According to r2SCAN+rVV10, L11 PtCu (biaxial ε_∥ = -1.6%, (10-10) plane) has a D(E) averaged from about 0.2 eV below to about 0.2 eV above E_F of 0.403 states/eV per atom and a mean carrier speed at the Fermi energy of 7.721 10⁵ m/s.